According to r2SCAN+rVV10, tetragonal Cl₆K₂Sn has a distance to the convex hull of 0.0 meV/atom, a cohesive energy of 3.26 eV/atom, a density ρ of 2.82 g/cm³ and a heat of formation with spin-orbit effects included of -1.791 eV/atom. Experiment gives Cl6K2Sn (Fm-3m) a density of 2.7 g/cm³ (specific gravity) and a formation enthalpy of -1477 kJ/mol (298 K).

According to r2SCAN+rVV10, orthorhombic BrHg₂Tl (space group Cmcm) has a nearest-neighbour bond length d(Tl–Br) of 3.11 angstrom and a Hg–Hg nearest-neighbor distance of 3.23 angstrom.